Calculated properties

When a Nb–Si defect pair (Nb_Zr–Si_Zr) in monoclinic ZrO2 (P21/c, No. 14) (charge 0, spin 1/2, about C1 symmetry, nucleus: Zr with 7 O at 2.03 to 2.31 Å, 3.94 Å from the atom with the most spin) is calculated with HSE06 hybrid DFT, the local spin population from Voronoi analysis is 0.005 electrons, the s-orbital spin population in the atom's PAW sphere is 0.001 electrons and the d-orbital spin population in the atom's PAW sphere is 0.003 electrons. When H_i in a-In-Si-O (In:Si = 5:1) (average over sites) is calculated with HISS + transition-state theory with r2SCAN prefactors (remark: a learned potential made the glass; not checked against measurements; in r2SCAN it would probably ionise first at some sites), the log10 of the jump rate in Hz at 100 °C, lowest-barrier H hop between metal neighbours, charge state -1 is 2.0, the log10 of the jump rate in Hz at 250 °C, lowest-barrier H hop between metal neighbours, charge state -1 is 5.2 and the log10 of the jump rate in Hz at 400 °C, lowest-barrier H hop between metal neighbours, charge state -1 is 6.9. When the elementary step RuO4* → RuO3* + O* on RuSi(110) (CsCl structure, Ru/Si termination) precovered with 14.4 Si nm⁻² (surface cell area 0.97 nm²) is calculated with harmonic transition-state theory on rev-vdW-DF2 (remark: this method missed its lab check on clean surfaces' barriers; the surface itself rearranges; the layer rearranges into a higher form than its reference, and a lower one may exist; it may split as it lands; the barrier may be far too high, as the top wasn't joined to the reactant; no saddle, as the path falls straight to the products; may be too fast, as any rise to the separated fragments isn't counted; further bonds break past the saddle), the log10(kf/s⁻¹) at 200 °C is 6.7, the log10(kf/s⁻¹) at 300 °C is 7.8 and the log10(kf/s⁻¹) at 400 °C is 8.5. We ran HSE06 on r2SCAN geometries on an H atom (neighbours Zn at 1.64 Å (which has 3 O), Zn at 1.73 Å (3 O); nearest O at 2.58 and 2.68 Å) at an O vacancy with one H 3.9 Å away (charge 0; as H on metal; the missing O was bonded to 1 In and 3 Zn; the metals nearest to the vacant site are In at 1.9 Å, Zn at 1.9 Å, In at 2.4 Å, In at 2.6 Å and Zn at 3.2 Å) in amorphous indium zinc oxide with an atomic In:Zn ratio of 1:2 (remark: not checked against measurements; a learned potential made the glass; it may ionize in a larger cell; this form is never the stable one in HSE06) and found that its Fermi contact term of the ¹H hyperfine interaction is 8.8 MHz, its principal hyperfine parameter Aii of ¹H (smallest in magnitude) is 7.7 MHz, its second-strongest principal hyperfine coupling to the hydrogen-1 nucleus is 7.9 MHz and its ¹H hyperfine interaction along the principal axis of strongest coupling is 10.7 MHz. We ran optB88-vdW on rev-vdW-DF2 geometries on an ordered monolayer of the thiol C12H23F3S (R-SH → RS* + H*, R = 12,12,12-trifluorododecyl, H* on a surface anion) on clean GaN(10-10) surface (remark: not checked against measurements; a small difference, which magnifies errors) and found that its energy change per molecule added on taking the packing density from 2.43 to 3.04 per nm² (negative if energy is released) is -4.6 eV and its energy change per molecule added on taking the packing density from 3.04 to 4.06 per nm² (negative if energy is released) is -4.1 eV. When an O atom (bonded to 1 In and 2 Ga; 2.83 Å from the defect) at interstitial H (charge -1; as H on metal; nearest metals Ga at 1.5 Å, Ga at 2.6 Å, Ga at 2.7 Å, In at 2.8 Å and Ga at 3.1 Å) in amorphous indium gallium oxide with an atomic In:Ga ratio of 1:5 is calculated with r2SCAN meta-GGA (remark: not checked against measurements; a learned potential made the glass; usually not the lowest form at this charge; includes a lasting rearrangement of the glass; without the cell's charged background, about 0.2 eV higher per unit of positive charge; with the core hole its sign may differ), the O 1s BE shift (initial state only) vs. mean O BE of the defect-free film is -0.26 eV and the O 1s BE shift (initial state only, same atom, defective minus pristine) is 0.12 eV. When an O vacancy with added F near the interface of amorphous Al2O3 on SnO(001) (1.1 Å into the amorphous Al2O3 from interface 1) is calculated with HISS (remark: one site in one model; not checked against measurements), the passivation reaction energy relative to F2 molecules, with the Fermi level at SnO midgap (negative if exothermic) is -6.12 eV and the energy of passivation by HF with release of 1/2 H2 (exothermic if negative), Fermi level at mid-gap of SnO is -3.08 eV. We ran optB86b-vdW on r2SCAN geometries on Pd impurity in Ta2C (P-3m1, No. 164) (chemical potentials bounded by the elemental phases or spontaneous vacancy formation, competing compounds not considered) (remark: not checked against measurements) and found that its activation energy for interstitial diffusion at equilibrium under Ta-rich conditions, referenced to the most stable site is 6.51 eV and its activation energy for interstitial diffusion at equilibrium under C-rich conditions, referenced to the most stable site is 7.50 eV. We ran r2SCAN meta-GGA on Ir interstitial in a-GeSe2 (q = -1, average of the lowest-energy sites of the cells) (remark: a learned potential made the glass; the guest binds to a flaw of the glass in some cells) and found that its Bader partial charge of iridium is -0.09 e and its total magnetization is 0.0 μB. When ZrCl4 adsorbed on bare IrO2(110) (coverage 0.83 per nm², intact) is calculated with r2SCAN+rVV10 (remark: this method missed its lab check; partly dissociated, with a bond stretched by over 18%; the thin slab distorts; at best metastable, as a reacted form is lower in r2SCAN+rVV10), the adsorption energy (negative if bound) is -4.63 eV. We ran transition-state theory on r2SCAN+rVV10 with PBEsol's prefactor on Pt adatom at a close-packed Nb(110) step (remark: this method missed its lab check on barriers; the slab's magnetism may be an artefact) and found that its Γ_edge per path for hops along the step foot at 25 °C is 1100 s⁻¹, its Γ_edge per path for hops along the step foot at 100 °C is 74000 s⁻¹, its Γ_edge per path for hops along the step foot at 250 °C is 9.5e+06 s⁻¹ and its Γ_edge per path for hops along the step foot at 400 °C is 1.4e+08 s⁻¹. We ran RPBE + harmonic transition-state theory on rescaled r2SCAN geometries and vibrations on diffusion of interstitial F in MoSi2 (I4/mmm, No. 139) (direction of maximum diffusivity, which lies in the (001) plane) (remark: not checked against measurements; most of the impurity would be trapped at vacancies, so a measured diffusivity would be lower) and found that its base-10 logarithm of the diffusivity D (m²/s) at 100 °C is -11.8, its base-10 logarithm of the diffusivity D (m²/s) at 400 °C is -9.5, its base-10 logarithm of the diffusivity D (m²/s) at 800 °C is -8.4, its apparent activation energy of the diffusion coefficient at 400 °C is 0.39 eV and its base-10 logarithm of the Arrhenius prefactor for diffusion in m²/s at 400 °C is -6.6.